Calculations on the elementary step SiH(CH3)3* ⟶ Si(CH3)3* + H* on a Ru(0001) surface precovered with hexafluoroacetylacetonate at 1.3 nm⁻² (1.59 nm² cell, hfac: hexafluoroacetylacetonate) with r2SCAN+rVV10//rev-vdW-DF2 (remark: the same calculation in rev-vdW-DF2 missed its lab check on clean surfaces' barriers; any barrier to entering the layer is left out; no saddle was found on the path) yield a highest energy on the proposed pathway, relative to the vapor-phase reactant of -1.42 eV.

With r2SCAN+rVV10//rev-vdW-DF2, we obtain for the reaction Al(CH3)3* → Al(CH3)2* + CH3* on Al/Co-terminated CoAl(110) precovered with 17.6 Co per nm² (0.91 nm² cell) (remark: the same calculation in rev-vdW-DF2 missed its lab check on clean surfaces' barriers; the energy of spin polarization is rev-vdW-DF2's; no saddle, as the path falls straight to the products; the slab's lower magnetic state isn't used; a reactant or product has no intact minimum; DFT didn't follow the whole path; further bonds break past the saddle) a highest energy on the proposed pathway, relative to the vapor-phase reactant of -1.88 eV.

With r2SCAN+rVV10//rev-vdW-DF2, we obtain for the dissociation of adsorbed SiH2(CH3)2 into adsorbed SiH(CH3)2 and H on Pt(111) (remark: the same calculation in rev-vdW-DF2 missed its lab check; it probably has a faster way to split; no saddle was found on the path; a reactant or product has no intact minimum) a highest energy on the proposed pathway, relative to the vapor-phase reactant of -0.50 eV.

With RPBE//rev-vdW-DF2, we obtain for the reaction TiCpCl3* → TiCl3* + (Cp)* on Al-terminated γ-TiAl(110) precovered with 3.7 CH3CH(CH2)CH3 per nm² (slab cell with a surface area of 1.37 nm²) (remark: the surface itself rearranges; the layer rearranges into a higher form than its reference, and a lower one may exist; may include a further rebuilding of the surface; no saddle, and the path may rise further) a highest energy on the proposed pathway, relative to the vapor-phase reactant of 4.03 eV.

Calculations on the reaction SiClI3* → SiClI2* + I* on Ni/Si-terminated NiSi(010) (axes b < a < c) with rev-vdW-DF2 (remark: this method missed its lab check; it probably has a faster way to split; no saddle, as the path falls straight to the products; a reactant or product has no intact minimum) yield a highest energy on the proposed pathway, relative to the vapor-phase reactant of -1.48 eV.

With RPBE//rev-vdW-DF2, we obtain for MoOCl4* → MoOCl3* + Cl* over Si-terminated Mo3Si(110) in the presence of 5.9 CH3 per nm² (slab cell with a surface area of 1.35 nm²) (remark: the layer rearranges into a higher form than its reference, and a lower one may exist; no saddle, and the path may rise further) a highest energy on the proposed pathway, relative to the vapor-phase reactant of 0.77 eV.

Calculations on the dissociation of Al(CH3)2Cl* into Al(CH3)Cl* and CH3* on the Al-terminated Al3Ti(110) slab precovered by CH3 at 8.6 per nm² (slab cell with a surface area of 1.4 nm²) with r2SCAN+rVV10//rev-vdW-DF2 (remark: the same calculation in rev-vdW-DF2 missed its lab check on clean surfaces' barriers; the layer has a lower arrangement that the search missed; the surface itself rearranges; the layer rearranges into a lower form than its reference; the layer is metastable; no saddle, as the path falls straight to the products; a reactant or product has no intact minimum) yield a highest energy on the proposed pathway, relative to the vapor-phase reactant of 0.56 eV.

Calculations on the elementary step Co(CO)4* → Co(CO)3* + CO* on CoSi(100) (Co/Si termination) precovered with 5.1 CH3 per nm² (slab cell with a surface area of 1.17 nm²) with optB88-vdW//rev-vdW-DF2 (remark: the same calculation in rev-vdW-DF2 missed its lab check on clean surfaces' barriers; the barrier may be too low, as DFT didn't follow the whole path; no saddle was found on the path) yield a highest energy on the proposed pathway, relative to the vapor-phase reactant of -2.33 eV.